Computed values

## Nd3Y3Mg23 (R3m)
r2SCAN meta-GGA results
compression modulus: 42 GPa

## rhombohedral In<sub>2</sub>MgN<sub>2</sub> (R-3m)
HSE06 hybrid DFT results
calculated band gap: 1.05 eV

## Cu2ScGaO4 (C2/c)
HSE06 hybrid DFT results
calculated direct band gap: 3.33 eV
volumetric mass density: 5.34 g/cc
formation energy ΔE<sub>cp</sub> relative to the most competing phases: 29 meV/atom

## BaZr4N6 (P2/c)
r2SCAN meta-GGA results
volumetric mass density: 5.68 g/cc
formation energy ΔE<sub>cp</sub> relative to the most competing phases: -38 meV/atom
atomization energy per atom: 6.61 eV atom⁻¹

## monoclinic Ir<sub>3</sub>Ni<sub>3</sub>Ca<sub>2</sub>Sr (P2)
r2SCAN meta-GGA results
mean atomic volume: 16.8 Å^3/atom

## BiMg2TaO6 (R3), (01-15) surface
r2SCAN meta-GGA results
specific surface energy: 1.03 J/m²

## orthorhombic AlCuNi<sub>2</sub> (Pmma)
r2SCAN meta-GGA results
shear modulus: 93 GPa
modulus of elasticity: 240 GPa

## tetragonal ZnHg<sub>15</sub>Ag<sub>8</sub>GdB<sub>7</sub>Se<sub>32</sub> (P-4)
HSE06 hybrid DFT results
calculated band gap: 0.99 eV

## rhombohedral Sn<sub>2</sub>MnNiO<sub>6</sub> (R-3)
r2SCAN+U results
formation energy per atom: -1.80 eV atom⁻¹

## tetragonal NbAlCl<sub>8</sub> (P4<sub>1</sub>)
r2SCAN+rVV10 results
mean atomic volume: 29.6 Å^3/atom

## monoclinic RaB<sub>2</sub>O<sub>4</sub> (C2/m)
HSE06 hybrid DFT results
calculated direct band gap: 6.68 eV

## monoclinic FeTaSb<sub>7</sub>B<sub>7</sub>F<sub>64</sub> (Pm), (100) facet
r2SCAN+rVV10 results
specific surface energy: 0.12 J/m²

## YRu2 (P63/mmc), (10-11) surface
r2SCAN meta-GGA results
specific surface energy: 2.05 J/m²

## monoclinic TlGeCl<sub>3</sub> (Pc)
r2SCAN+rVV10 results
volumetric mass density: 4.49 g/cc
atomization energy per atom: 3.15 eV atom⁻¹

## BiGeTe3 (R-3)
r2SCAN+rVV10 results
shear modulus: 14 GPa
modulus of elasticity: 35 GPa

## orthorhombic SmBS<sub>3</sub> (Pna2<sub>1</sub>)
r2SCAN meta-GGA results
volumetric mass density: 4.29 g/cc
formation energy ΔE<sub>cp</sub> relative to the most competing phases: -11 meV/atom